Q: What does r²SCAN give for trigonal AlGaN2 (space group P3m1, no. 156)?
A: The calculated E_gap is 3.4 eV.